compound  space group  method  min. optical phonon freq. at Γ (imag. as negative) [cm⁻¹]
tetragonal BaCaO6Sn2  P4/mmm, no. 123  rigid-ion Morse (force field)  -42.28
TiMo2SnSe8  C2/m  SevenNet-0 (machine-learned potential)  -71.55